Calculations on zinc-blende ZnTe ((001) plane strained biaxially by -1.5%, remaining dimensions unchanged) with PBE yield an elastic strain energy of 5.560 meV per atom and a ⟨σ_∥⟩ (tension positive) of -1.526 GPa.